## Ga2SiSe (#122)
r2SCAN meta-GGA results
phonon thermal conductivity κph in the direction where it is highest, from the Boltzmann equation with r2SCAN at room temperature: 11.76 W/m·K

## potassium bromoplatinite (#123)
r2SCAN meta-GGA results
modulus of rigidity: 7 GPa
modulus of elasticity in tension: 19 GPa